| crystal | space group | system | method | atomic volume [Å³ per atom] |
|---|---|---|---|---|
| Sr3Pb3N2Bi2 | P-3m1 | 2 GPa | mBEEF | 27 |
| Ba2Pb2Sb2O | I4/mmm | - | SevenNet-l3i5 (machine-learned potential) | 32 |
| SnIn6Te10 | R-3m | - | r2SCAN+D3(BJ)-ATM | 31 |
| ZrCu2Sb | P63/mmc | - | HSE12 | 17 |
| PbZnSe2 | P4/mmm | - | DFT-r2SCAN | 25 |
| KMnVF6 | P312 | under biaxial strain of -2% in the (0001) plane | DFT-PBEsol | 16 |
| Ta4Rh | I4/m | - | DFT-PBEsol | 17 |
| lanthanum arsenate (LaAsO4) | I41/amd | under biaxial strain of -3% in the (001) plane | DFT-r2SCAN | 14 |
| SrRh2Se6 | P-31m | - | WC | 24 |
| CuCdGaS3 | Cm | - | DFT-r2SCAN | 21 |
| Ir4CuZnGa2 | P4/mmm | - | PET-MAD-S 1.6 (machine-learned potential) | 13 |
| CoCu4 | P42/m | - | DFT-PBEsol | 11 |